Relaxed structures from a DFT study of Sn on Si's site at the Si core of the basal 90° Shockley partial in SiC (P63mc)

They can include metastable forms and reference structures, such as a clean host or a free molecule. Learned potentials proposed many of the starting structures, and made any amorphous part.

The defect in the dipole's cell (C448Si447Sn, charge +2), relaxed in r2SCAN:
896
Lattice="19.5304 -20.1947 -1.4829 17.7455 20.1947 1.5496 0 0 12.3107" pbc="T T T"
C 7.011 -2.977 -0.084
Si 5.333 -2.252 -0.102
C 19.103 -17.97 -0.026
Si 20.905 -17.345 -0.03
C 20.983 -15.452 -0.007
C 15.69 -15.423 -0.006
Si 17.467 -14.798 -0.003
Si 22.777 -14.829 -0.002
C 17.499 -12.907 0.016
C 22.813 -12.924 0.023
Si 15.739 -12.271 0.019
Si 21.042 -12.289 0.022
Si 26.389 -12.322 0.045
C 10.428 -10.409 0.026
C 15.735 -10.395 0.035
C 21.05 -10.394 0.04
C 26.399 -10.402 0.05
Si 13.963 -9.773 0.036
Si 19.271 -9.762 0.041
Si 24.618 -9.757 0.048
C 8.647 -7.946 0.006
Si 10.419 -7.351 0.038
C 31.823 -5.327 0.036
Si 6.934 -4.849 -0.032
Si 28.184 -4.602 0.037
C 33.755 -2.817 0.006
C 28.18 -2.612 -0.001
Si 32 -2.164 0.002
C 13.94 -7.897 0.052
C 19.247 -7.865 0.059
C 24.615 -7.837 0.061
C 29.979 -7.84 0.055
Si 15.694 -7.257 0.06
Si 21.018 -7.236 0.063
Si 26.401 -7.196 0.066
C 10.411 -5.505 0.062
C 15.642 -5.374 0.083
C 20.963 -5.342 0.082
C 26.388 -5.274 0.082
Si 12.137 -4.816 0.084
Si 17.388 -4.728 0.087
Si 22.727 -4.7 0.088
C 12.083 -2.932 0.131
C 17.274 -2.835 0.108
C 22.598 -2.799 0.121
Si 15.477 -2.218 0.12
Si 20.779 -2.191 0.112
C 15.256 -0.334 0.147
C 20.592 -0.303 0.118
Si 18.771 0.325 0.116
Si 10.319 -2.405 0.156
Si 26.215 -2.085 0.157
Si 13.426 0.279 0.195
Si 24.057 0.38 0.183
C 25.855 -0.214 0.277
C 9.896 -0.573 0.452
C 8.309 -0.557 1.101
C 29.631 -0.197 1.339
C 4.437 -2.874 1.449
Si 7.89 -2.389 1.442
C 2.927 -0.318 1.417
Si 4.759 0.293 1.367
C 4.937 2.183 1.432
Si 6.778 2.766 1.439
Si 18.249 -17.331 1.515
C 23.656 -15.473 1.533
C 18.327 -15.442 1.533
Si 14.836 -14.771 1.534
Si 20.112 -14.812 1.535
Si 7.766 -7.344 1.538
C 7.779 -5.491 1.522
C 31.005 -2.764 1.538
Si 2.715 -2.213 1.454
Si 34.683 -2.19 1.538
Si 29.216 -2.063 1.51
C 34.884 -0.293 1.509
Si 36.69 0.334 1.512
Si 31.423 0.388 1.456
C 31.592 2.275 1.516
Si 33.369 2.887 1.525
Si 28.168 3.037 1.544
C 6.819 4.674 1.494
C 28.179 4.878 1.549
Si 29.951 5.463 1.549
Si 10.433 10.424 1.545
C 15.801 12.308 1.531
C 21.099 12.287 1.534
Si 17.586 12.931 1.528
Si 22.871 12.892 1.535
Si 12.248 12.961 1.532
C 17.646 14.825 1.508
C 22.908 14.767 1.512
Si 14.111 15.476 1.51
Si 19.438 15.453 1.502
C 19.555 17.35 1.472
Si 17.815 17.995 1.476
C 14.856 -12.892 1.554
C 20.15 -12.915 1.557
C 25.487 -12.949 1.576
Si 13.093 -12.263 1.555
Si 18.384 -12.282 1.558
Si 23.712 -12.3 1.567
C 13.087 -10.402 1.57
C 18.387 -10.395 1.576
C 23.724 -10.394 1.582
Si 11.313 -9.799 1.568
Si 16.613 -9.763 1.578
Si 21.941 -9.759 1.582
Si 27.293 -9.76 1.593
C 11.301 -7.941 1.578
C 16.586 -7.875 1.596
C 21.926 -7.853 1.599
C 27.299 -7.83 1.599
Si 13.052 -7.293 1.593
Si 18.349 -7.244 1.601
Si 23.705 -7.217 1.602
Si 29.083 -7.187 1.589
C 13.017 -5.422 1.619
C 18.291 -5.356 1.621
C 23.664 -5.311 1.619
C 29.097 -5.245 1.577
Si 9.541 -4.914 1.602
Si 14.749 -4.75 1.627
Si 20.046 -4.716 1.625
Si 25.444 -4.656 1.626
Si 30.93 -4.672 1.567
C 19.924 -2.821 1.646
Si 18.117 -2.202 1.648
C 10.511 2.084 1.648
C 15.939 2.202 1.645
C 21.248 2.232 1.636
C 26.433 2.399 1.634
Si 12.304 2.768 1.645
Si 17.698 2.839 1.633
Si 22.978 2.887 1.636
C 12.238 4.67 1.602
C 17.615 4.726 1.606
C 22.92 4.768 1.606
Si 8.627 5.282 1.56
Si 14.02 5.329 1.601
Si 19.376 5.369 1.602
Si 24.655 5.452 1.597
C 8.636 7.215 1.554
C 13.993 7.237 1.577
C 19.34 7.26 1.58
C 24.641 7.314 1.579
C 29.954 7.326 1.564
Si 12.205 7.858 1.568
Si 17.558 7.88 1.576
Si 22.865 7.906 1.578
Si 28.181 7.934 1.567
C 12.209 9.772 1.55
C 17.551 9.771 1.556
C 22.855 9.773 1.562
Si 15.777 10.405 1.55
Si 21.087 10.402 1.555
Si 26.396 10.389 1.566
C 9.557 -3.085 1.666
C 14.649 -2.858 1.657
C 25.35 -2.749 1.675
Si 12.865 -2.259 1.679
Si 23.477 -2.162 1.657
C 17.924 -0.316 1.658
C 23.22 -0.279 1.695
Si 16.105 0.31 1.675
Si 21.415 0.341 1.666
C 12.578 -0.377 1.761
Si 10.704 0.186 1.891
Si 26.623 0.555 1.87
Si 7.493 0.207 2.748
Si 28.829 0.551 2.829
C 5.619 -0.359 2.877
Si 20.902 -17.346 3.048
Si 6.935 -4.849 3.046
C 7.011 -2.977 2.994
Si 5.334 -2.252 2.976
C 32.235 -0.267 3.005
Si 2.074 0.321 2.966
Si 34.038 0.35 3.038
C 7.685 2.104 2.968
C 2.239 2.212 2.987
Si 4.057 2.825 2.979
Si 5.93 5.328 3.034
C 20.29 14.809 3.046
Si 22.071 15.425 3.042
Si 16.785 15.463 3.045
C 16.902 17.362 3.022
C 19.098 -17.97 3.052
C 20.981 -15.453 3.07
C 15.687 -15.424 3.07
Si 17.465 -14.799 3.074
Si 22.777 -14.83 3.075
C 17.497 -12.908 3.094
C 22.813 -12.924 3.1
Si 15.737 -12.272 3.095
Si 21.041 -12.289 3.099
Si 26.388 -12.323 3.122
C 10.428 -10.411 3.104
C 15.734 -10.396 3.113
C 21.05 -10.393 3.117
C 26.398 -10.404 3.127
Si 13.963 -9.774 3.113
Si 19.271 -9.761 3.118
Si 24.618 -9.756 3.124
C 8.647 -7.947 3.084
C 13.939 -7.898 3.13
C 19.248 -7.865 3.136
C 24.615 -7.835 3.138
C 29.976 -7.834 3.127
Si 10.419 -7.351 3.116
Si 15.694 -7.257 3.138
Si 21.019 -7.235 3.14
Si 26.4 -7.193 3.138
C 10.411 -5.505 3.14
C 26.385 -5.267 3.149
C 31.816 -5.323 3.107
Si 28.179 -4.592 3.111
C 33.738 -2.814 3.077
C 28.169 -2.607 3.079
Si 31.973 -2.159 3.065
C 34.205 2.239 3.061
C 29.011 2.396 3.055
Si 9.545 2.69 3.139
Si 30.771 2.951 3.056
C 9.528 4.624 3.118
C 14.937 4.709 3.146
C 20.275 4.74 3.145
C 25.542 4.844 3.132
C 30.812 4.819 3.08
Si 11.321 5.292 3.132
Si 16.708 5.353 3.141
Si 22.024 5.391 3.139
Si 27.297 5.481 3.095
C 11.311 7.216 3.109
C 16.673 7.251 3.118
C 21.995 7.273 3.119
C 27.294 7.335 3.104
Si 9.531 7.857 3.094
Si 14.885 7.87 3.113
Si 20.217 7.889 3.116
Si 25.518 7.927 3.113
C 9.538 9.78 3.083
C 14.884 9.77 3.093
C 20.207 9.77 3.097
C 25.511 9.781 3.106
Si 13.107 10.409 3.087
Si 18.438 10.405 3.092
Si 23.736 10.394 3.098
C 13.131 12.322 3.072
C 18.458 12.3 3.071
C 23.739 12.264 3.079
Si 14.924 12.939 3.068
Si 20.235 12.921 3.069
C 14.981 14.837 3.051
C 15.641 -5.374 3.161
C 20.964 -5.34 3.159
Si 12.137 -4.816 3.162
Si 17.387 -4.727 3.164
Si 22.73 -4.699 3.162
C 12.083 -2.932 3.209
C 17.271 -2.834 3.186
C 22.61 -2.802 3.186
Si 10.319 -2.405 3.234
Si 15.476 -2.218 3.198
Si 20.78 -2.19 3.185
Si 26.222 -2.083 3.192
C 15.257 -0.333 3.225
C 20.572 -0.304 3.199
Si 18.763 0.324 3.196
Si 24.032 0.375 3.245
C 13.246 2.17 3.197
C 18.604 2.216 3.176
C 23.863 2.265 3.178
Si 15.018 2.818 3.18
Si 20.35 2.856 3.17
Si 25.559 2.989 3.159
C 25.826 -0.221 3.346
Si 13.427 0.279 3.273
C 9.897 -0.573 3.53
C 8.309 -0.557 4.179
C 29.614 -0.204 4.409
Si 4.76 0.293 4.445
C 4.437 -2.874 4.527
Si 7.89 -2.389 4.52
Si 2.716 -2.213 4.532
C 2.93 -0.318 4.494
Si 31.401 0.389 4.517
C 4.937 2.183 4.509
Si 6.779 2.766 4.516
C 18.001 19.892 4.534
Si 18.246 -17.331 4.592
C 23.656 -15.473 4.61
C 18.324 -15.442 4.61
Si 14.835 -14.771 4.61
Si 20.111 -14.813 4.613
C 14.855 -12.893 4.631
C 20.149 -12.915 4.634
Si 13.092 -12.265 4.632
Si 18.383 -12.282 4.635
Si 23.712 -12.301 4.644
C 13.087 -10.403 4.648
Si 11.313 -9.799 4.645
Si 7.766 -7.345 4.616
C 7.779 -5.491 4.599
Si 30.927 -4.673 4.641
C 30.997 -2.765 4.613
Si 34.673 -2.189 4.609
Si 29.208 -2.07 4.581
C 34.86 -0.292 4.589
Si 36.68 0.335 4.591
C 31.584 2.273 4.589
Si 33.363 2.886 4.597
Si 28.164 3.037 4.599
C 6.819 4.674 4.572
C 28.178 4.876 4.623
Si 8.627 5.282 4.638
Si 29.95 5.462 4.62
C 8.636 7.214 4.632
C 29.954 7.324 4.641
Si 12.205 7.858 4.646
Si 28.18 7.931 4.643
C 12.208 9.773 4.628
C 17.552 9.771 4.634
C 22.856 9.772 4.639
Si 10.432 10.427 4.62
Si 15.778 10.405 4.629
Si 21.087 10.402 4.633
Si 26.397 10.389 4.644
C 15.802 12.308 4.61
C 21.1 12.286 4.612
Si 17.587 12.931 4.607
Si 22.871 12.892 4.613
Si 12.246 12.964 4.606
C 17.647 14.824 4.587
C 22.908 14.766 4.59
Si 14.104 15.479 4.584
Si 19.438 15.453 4.581
C 19.556 17.35 4.551
Si 17.816 17.995 4.554
C 25.487 -12.95 4.654
C 18.386 -10.395 4.653
C 23.723 -10.394 4.659
Si 16.613 -9.763 4.655
Si 21.941 -9.76 4.659
Si 27.292 -9.761 4.668
C 11.301 -7.941 4.655
C 16.586 -7.875 4.674
C 21.925 -7.854 4.676
C 27.298 -7.832 4.672
Si 13.052 -7.293 4.671
Si 18.348 -7.244 4.678
Si 23.703 -7.219 4.679
Si 29.082 -7.189 4.663
C 13.017 -5.422 4.697
C 18.291 -5.356 4.698
C 23.661 -5.314 4.696
C 29.094 -5.247 4.65
Si 9.541 -4.914 4.68
Si 14.749 -4.75 4.705
Si 20.046 -4.717 4.701
Si 25.441 -4.664 4.689
C 9.557 -3.085 4.744
C 14.65 -2.858 4.736
C 19.924 -2.821 4.72
C 25.343 -2.756 4.7
Si 18.116 -2.202 4.725
Si 23.47 -2.168 4.724
C 17.921 -0.315 4.74
Si 21.4 0.342 4.74
C 10.511 2.084 4.725
C 15.939 2.202 4.724
C 21.246 2.232 4.714
C 26.425 2.405 4.695
Si 12.304 2.768 4.723
Si 17.698 2.839 4.712
Si 22.974 2.89 4.704
C 12.238 4.67 4.68
C 17.615 4.726 4.685
C 22.919 4.769 4.681
Si 14.02 5.329 4.679
Si 19.376 5.369 4.68
Si 24.656 5.449 4.665
C 13.993 7.237 4.655
C 19.34 7.26 4.658
C 24.642 7.311 4.655
Si 17.557 7.88 4.654
Si 22.865 7.905 4.655
Si 12.865 -2.259 4.757
C 12.578 -0.377 4.839
C 23.202 -0.282 4.765
Si 16.104 0.31 4.755
Si 26.598 0.561 4.893
Si 10.704 0.186 4.969
Si 7.493 0.207 5.826
Si 28.781 0.562 5.858
C 5.619 -0.359 5.955
Si 2.074 0.321 6.041
C 7.685 2.104 6.046
C 19.099 -17.97 6.127
Si 20.903 -17.345 6.124
C 20.982 -15.453 6.147
C 15.684 -15.422 6.149
Si 6.935 -4.849 6.123
C 7.011 -2.977 6.072
Si 5.334 -2.252 6.053
Si 31.971 -2.165 6.135
C 32.178 -0.264 6.095
Si 34.025 0.356 6.124
C 2.239 2.212 6.064
C 34.194 2.241 6.14
C 29.006 2.391 6.12
Si 4.057 2.825 6.056
Si 30.767 2.954 6.121
Si 5.93 5.328 6.112
C 13.13 12.325 6.147
C 18.458 12.3 6.149
Si 14.923 12.94 6.144
Si 20.235 12.921 6.147
C 14.978 14.84 6.126
C 20.29 14.809 6.124
Si 22.071 15.425 6.12
Si 16.782 15.464 6.121
C 16.895 17.364 6.097
Si 17.465 -14.798 6.152
Si 22.777 -14.829 6.153
C 17.497 -12.908 6.171
C 22.813 -12.924 6.178
Si 15.737 -12.272 6.173
Si 21.041 -12.289 6.176
Si 26.389 -12.322 6.2
C 10.429 -10.411 6.181
C 15.734 -10.396 6.19
C 21.05 -10.395 6.194
C 26.398 -10.403 6.205
Si 13.963 -9.774 6.19
Si 19.271 -9.762 6.196
Si 24.617 -9.758 6.201
C 8.648 -7.947 6.161
C 13.94 -7.898 6.207
C 19.247 -7.866 6.214
C 24.613 -7.84 6.214
C 29.977 -7.839 6.2
Si 10.419 -7.351 6.194
Si 15.694 -7.257 6.215
Si 21.017 -7.237 6.218
Si 26.399 -7.202 6.211
C 10.411 -5.505 6.217
C 15.642 -5.374 6.239
C 20.961 -5.343 6.236
C 26.383 -5.282 6.216
C 31.816 -5.321 6.182
Si 12.137 -4.816 6.239
Si 17.388 -4.728 6.242
Si 22.726 -4.703 6.239
Si 28.176 -4.612 6.185
C 33.736 -2.808 6.151
C 28.159 -2.625 6.158
Si 26.203 -2.12 6.222
Si 9.545 2.69 6.216
Si 20.351 2.857 6.248
Si 25.556 3.006 6.207
C 9.528 4.624 6.195
C 14.936 4.709 6.224
C 20.276 4.74 6.224
C 25.544 4.849 6.208
C 30.809 4.818 6.157
Si 11.321 5.292 6.209
Si 16.708 5.354 6.219
Si 22.025 5.393 6.216
Si 27.302 5.477 6.171
C 11.311 7.216 6.187
C 16.672 7.252 6.196
C 21.996 7.274 6.197
C 27.296 7.33 6.183
Si 9.531 7.856 6.171
Si 14.885 7.87 6.191
Si 20.217 7.889 6.194
Si 25.519 7.923 6.19
C 9.538 9.78 6.158
C 14.884 9.77 6.17
C 20.208 9.77 6.175
C 25.512 9.778 6.184
Si 13.107 10.41 6.164
Si 18.438 10.405 6.169
Si 23.737 10.393 6.176
C 23.739 12.263 6.157
C 12.083 -2.932 6.286
C 17.275 -2.835 6.265
C 22.595 -2.802 6.255
Si 10.319 -2.405 6.311
Si 15.478 -2.218 6.277
Si 20.775 -2.191 6.259
C 15.256 -0.333 6.304
C 20.58 -0.303 6.284
Si 18.765 0.325 6.278
Si 23.992 0.384 6.301
C 13.246 2.17 6.275
C 18.606 2.216 6.255
C 23.865 2.272 6.253
Si 15.018 2.818 6.258
C 25.803 -0.233 6.378
Si 13.426 0.279 6.351
C 9.897 -0.573 6.607
C 8.309 -0.557 7.256
C 29.366 -0.197 7.532
Si 4.76 0.293 7.522
C 4.437 -2.874 7.604
Si 7.89 -2.389 7.597
Si 2.715 -2.213 7.608
C 2.929 -0.318 7.571
Si 31.421 0.43 7.623
C 4.937 2.183 7.586
Si 6.779 2.766 7.594
C 6.82 4.674 7.649
C 19.554 17.35 7.627
Si 17.814 17.995 7.63
C 18.002 19.891 7.607
Si 18.25 -17.33 7.669
C 23.656 -15.473 7.688
C 18.326 -15.441 7.687
Si 14.837 -14.77 7.693
Si 20.112 -14.812 7.69
C 14.854 -12.893 7.71
C 20.149 -12.915 7.711
C 25.487 -12.949 7.732
Si 13.092 -12.263 7.711
Si 18.384 -12.282 7.713
Si 23.712 -12.301 7.722
C 13.087 -10.402 7.725
C 18.386 -10.395 7.731
C 23.723 -10.394 7.737
Si 11.313 -9.799 7.723
Si 16.613 -9.763 7.733
Si 21.939 -9.763 7.737
Si 27.291 -9.759 7.748
C 11.301 -7.941 7.733
Si 7.766 -7.345 7.694
Si 13.053 -7.293 7.748
Si 29.086 -7.2 7.736
C 7.779 -5.491 7.677
C 29.105 -5.269 7.718
Si 25.426 -4.691 7.748
Si 30.931 -4.674 7.714
C 25.267 -2.813 7.663
C 31.013 -2.749 7.676
Si 34.674 -2.189 7.685
Si 29.22 -2.114 7.656
C 34.87 -0.291 7.656
Si 36.686 0.334 7.663
C 31.568 2.291 7.673
Si 33.368 2.894 7.679
Si 28.182 3.023 7.67
C 28.18 4.86 7.706
Si 8.627 5.282 7.716
Si 24.659 5.447 7.747
Si 29.95 5.459 7.699
C 8.636 7.215 7.709
C 13.993 7.237 7.732
C 19.34 7.26 7.736
C 24.644 7.309 7.733
C 29.953 7.321 7.719
Si 12.205 7.858 7.724
Si 17.557 7.881 7.732
Si 22.866 7.904 7.733
Si 28.181 7.933 7.721
C 12.209 9.772 7.705
C 17.551 9.771 7.712
C 22.857 9.771 7.717
Si 10.432 10.424 7.695
Si 15.777 10.405 7.706
Si 21.088 10.401 7.711
Si 26.397 10.388 7.721
C 15.801 12.309 7.686
C 21.1 12.286 7.69
Si 17.586 12.931 7.684
Si 22.871 12.891 7.691
Si 12.245 12.963 7.682
C 17.646 14.825 7.663
C 22.909 14.766 7.667
Si 14.104 15.481 7.659
Si 19.438 15.453 7.658
C 16.586 -7.875 7.751
C 21.921 -7.86 7.754
C 27.296 -7.826 7.752
Si 18.349 -7.244 7.756
Si 23.698 -7.229 7.756
C 13.018 -5.422 7.774
C 18.292 -5.356 7.777
C 23.652 -5.332 7.772
Si 9.541 -4.914 7.757
Si 14.75 -4.75 7.782
Si 20.048 -4.718 7.78
C 9.557 -3.085 7.822
C 14.65 -2.859 7.813
C 19.931 -2.822 7.801
Si 12.865 -2.259 7.835
Si 18.12 -2.203 7.805
Si 23.459 -2.177 7.788
C 17.923 -0.316 7.819
Si 16.104 0.309 7.834
Si 21.413 0.344 7.827
C 10.511 2.084 7.803
C 15.94 2.202 7.802
C 21.254 2.233 7.793
C 26.44 2.411 7.757
Si 12.304 2.768 7.801
Si 17.699 2.839 7.79
Si 22.978 2.9 7.785
C 12.238 4.67 7.758
C 17.616 4.727 7.763
C 22.922 4.773 7.759
Si 14.02 5.329 7.756
Si 19.376 5.369 7.758
C 12.577 -0.377 7.917
C 23.244 -0.276 7.859
Si 26.397 0.623 7.857
Si 10.704 0.186 8.047
Si 7.493 0.207 8.903
C 5.619 -0.359 9.033
C 7.011 -2.977 9.149
Si 5.334 -2.252 9.131
Si 2.075 0.321 9.118
Si 29.067 0.586 9.134
C 7.685 2.104 9.123
C 2.239 2.212 9.141
Si 4.057 2.825 9.134
C 19.102 -17.97 9.205
Si 20.905 -17.345 9.202
C 20.982 -15.452 9.225
C 15.689 -15.421 9.227
Si 17.468 -14.797 9.23
Si 22.777 -14.829 9.231
C 17.498 -12.907 9.249
C 8.647 -7.947 9.239
Si 6.935 -4.849 9.201
C 33.741 -2.81 9.23
C 28.401 -2.718 9.242
Si 31.98 -2.164 9.219
C 32.217 -0.262 9.156
Si 34.046 0.355 9.189
C 34.2 2.242 9.214
C 28.983 2.385 9.23
Si 30.784 2.965 9.23
C 30.804 4.82 9.241
Si 5.931 5.328 9.19
Si 9.531 7.857 9.249
C 9.537 9.782 9.236
C 14.883 9.771 9.248
Si 13.107 10.409 9.241
Si 18.438 10.405 9.247
C 13.129 12.325 9.224
C 18.458 12.3 9.226
C 23.739 12.263 9.235
Si 14.923 12.941 9.221
Si 20.235 12.921 9.224
C 14.978 14.842 9.202
C 20.29 14.809 9.201
Si 22.071 15.425 9.197
Si 16.783 15.464 9.198
C 16.895 17.364 9.174
C 22.813 -12.924 9.256
Si 15.738 -12.271 9.252
Si 21.041 -12.29 9.255
Si 26.389 -12.322 9.278
C 10.428 -10.409 9.258
C 15.735 -10.395 9.267
C 21.049 -10.395 9.272
C 26.399 -10.403 9.283
Si 13.963 -9.774 9.268
Si 19.271 -9.762 9.274
Si 24.619 -9.757 9.28
C 13.939 -7.898 9.285
C 19.247 -7.866 9.292
C 24.615 -7.836 9.293
C 29.977 -7.837 9.283
Si 10.419 -7.351 9.271
Si 15.694 -7.257 9.293
Si 21.018 -7.238 9.296
Si 26.399 -7.187 9.295
C 10.411 -5.505 9.295
C 15.642 -5.374 9.316
C 20.964 -5.343 9.315
C 31.817 -5.319 9.259
C 26.387 -5.242 9.306
Si 12.137 -4.816 9.317
Si 17.388 -4.728 9.32
Si 22.733 -4.708 9.32
Si 28.232 -4.647 9.272
C 17.275 -2.835 9.342
C 22.624 -2.804 9.345
Si 20.788 -2.193 9.342
Sn 26.338 -2.128 9.344
C 18.609 2.216 9.332
C 23.872 2.291 9.332
Si 9.545 2.69 9.294
Si 15.018 2.818 9.335
Si 20.354 2.857 9.327
Si 25.575 2.997 9.345
C 9.528 4.624 9.273
C 14.937 4.709 9.301
C 20.278 4.74 9.301
C 25.552 4.841 9.285
Si 11.32 5.293 9.287
Si 16.708 5.354 9.296
Si 22.026 5.393 9.296
Si 27.305 5.481 9.253
C 11.311 7.216 9.264
C 16.672 7.252 9.274
C 21.996 7.273 9.275
C 27.297 7.333 9.258
Si 14.885 7.87 9.268
Si 20.217 7.889 9.272
Si 25.52 7.924 9.268
C 20.208 9.77 9.253
C 25.512 9.779 9.261
Si 23.737 10.393 9.254
C 12.083 -2.932 9.364
Si 10.319 -2.405 9.389
Si 15.478 -2.218 9.354
C 15.256 -0.334 9.381
C 20.586 -0.305 9.36
Si 13.426 0.279 9.429
Si 18.768 0.324 9.355
Si 24.045 0.431 9.397
C 13.246 2.17 9.352
C 26.033 -0.024 9.488
C 9.896 -0.573 9.685
C 8.309 -0.557 10.334
C 2.929 -0.318 10.648
C 29.666 -0.22 10.628
Si 4.76 0.293 10.6
Si 18.253 -17.33 10.748
C 4.437 -2.874 10.682
Si 7.89 -2.389 10.675
Si 2.715 -2.213 10.686
C 34.875 -0.291 10.733
Si 36.688 0.334 10.74
Si 31.47 0.395 10.717
C 4.937 2.183 10.664
Si 6.779 2.766 10.671
C 6.82 4.674 10.727
C 17.645 14.825 10.74
C 22.908 14.766 10.745
Si 14.106 15.48 10.738
Si 19.438 15.453 10.735
C 19.555 17.35 10.704
Si 17.814 17.995 10.707
C 18.003 19.892 10.682
C 23.656 -15.473 10.765
C 18.328 -15.441 10.765
Si 14.84 -14.767 10.771
Si 20.113 -14.812 10.768
C 14.858 -12.89 10.788
C 20.15 -12.915 10.79
C 25.487 -12.949 10.809
Si 13.094 -12.261 10.79
Si 18.384 -12.282 10.792
Si 23.712 -12.3 10.8
C 13.088 -10.401 10.804
C 18.387 -10.395 10.809
C 23.724 -10.393 10.815
Si 11.313 -9.799 10.801
Si 16.613 -9.763 10.811
Si 21.939 -9.762 10.815
Si 27.291 -9.758 10.825
C 11.301 -7.941 10.811
C 16.586 -7.875 10.829
C 21.923 -7.858 10.832
C 27.298 -7.825 10.831
Si 7.766 -7.344 10.771
Si 13.052 -7.293 10.826
Si 18.349 -7.244 10.834
Si 23.7 -7.226 10.836
Si 29.089 -7.199 10.828
C 7.779 -5.491 10.754
C 29.112 -5.269 10.822
Si 9.541 -4.914 10.835
Si 30.945 -4.683 10.807
C 31.05 -2.775 10.79
Si 34.678 -2.189 10.767
Si 29.287 -2.106 10.773
C 31.59 2.279 10.753
Si 33.375 2.892 10.761
Si 28.166 3.057 10.808
C 12.238 4.67 10.835
C 17.616 4.727 10.84
C 22.923 4.771 10.839
C 28.184 4.887 10.785
Si 8.627 5.283 10.793
Si 14.02 5.329 10.834
Si 19.376 5.369 10.836
Si 24.661 5.447 10.83
Si 29.953 5.47 10.788
C 8.636 7.215 10.787
C 13.993 7.237 10.81
C 19.34 7.26 10.813
C 24.644 7.309 10.809
C 29.956 7.329 10.798
Si 12.205 7.858 10.801
Si 17.557 7.881 10.809
Si 22.867 7.904 10.81
Si 28.181 7.934 10.8
C 12.209 9.773 10.783
C 17.551 9.771 10.789
C 22.857 9.771 10.795
Si 10.432 10.425 10.775
Si 15.777 10.405 10.783
Si 21.088 10.401 10.788
Si 26.397 10.389 10.799
C 15.801 12.309 10.763
C 21.1 12.286 10.767
Si 17.586 12.931 10.761
Si 22.871 12.892 10.768
Si 12.245 12.963 10.76
C 13.018 -5.422 10.852
C 18.292 -5.356 10.854
C 23.655 -5.328 10.854
Si 14.75 -4.751 10.86
Si 20.048 -4.718 10.858
Si 25.428 -4.678 10.883
C 9.557 -3.085 10.899
C 14.65 -2.859 10.891
C 19.931 -2.822 10.878
Si 12.865 -2.259 10.912
Si 18.12 -2.203 10.881
Si 23.466 -2.175 10.906
C 17.923 -0.317 10.894
C 23.274 -0.279 10.92
Si 16.105 0.309 10.91
Si 21.428 0.345 10.894
C 10.51 2.084 10.881
C 15.94 2.202 10.879
C 21.256 2.233 10.868
C 26.438 2.441 10.895
Si 12.303 2.768 10.878
Si 17.699 2.839 10.867
Si 22.982 2.897 10.877
C 25.27 -2.797 11.026
C 12.577 -0.377 10.994
Si 10.704 0.186 11.124
Si 26.667 0.622 11.156
Si 7.492 0.207 11.981
C 5.618 -0.359 12.111
Si 28.856 0.569 12.106
C 32.259 -0.269 12.25
Si 2.075 0.321 12.196
C 7.685 2.104 12.201
C 2.24 2.212 12.219
Si 4.057 2.825 12.212
Si 34.057 0.351 12.278
C 34.209 2.24 12.294
C 29.025 2.41 12.3
Si 30.782 2.961 12.305
C 30.817 4.825 12.316
Si 5.931 5.329 12.267
Si 27.298 5.486 12.336
C 11.311 7.217 12.342
C 27.295 7.338 12.337
Si 9.531 7.858 12.327
Si 14.885 7.87 12.346
Si 20.217 7.889 12.349
Si 25.518 7.925 12.347
C 9.538 9.782 12.315
C 14.884 9.771 12.325
C 20.207 9.77 12.33
C 25.51 9.78 12.339
Si 13.107 10.41 12.319
Si 18.438 10.405 12.324
Si 23.736 10.394 12.331
C 13.129 12.325 12.302
C 18.458 12.301 12.303
C 23.739 12.264 12.312
Si 14.923 12.94 12.299
Si 20.235 12.921 12.302
C 14.979 14.84 12.28
C 20.289 14.809 12.279
Si 22.071 15.425 12.275
Si 16.784 15.463 12.276
C 16.898 17.363 12.252
C 13.246 2.17 12.43
C 18.608 2.216 12.408
C 23.87 2.269 12.415
Si 9.545 2.69 12.372
Si 15.018 2.818 12.413
Si 20.354 2.856 12.405
Si 25.56 3.005 12.422
C 9.528 4.624 12.351
C 14.936 4.709 12.378
C 20.277 4.74 12.378
C 25.542 4.854 12.374
Si 11.32 5.293 12.365
Si 16.708 5.354 12.374
Si 22.026 5.393 12.375
C 16.672 7.252 12.351
C 21.996 7.274 12.353
C 18.004 19.892 13.762
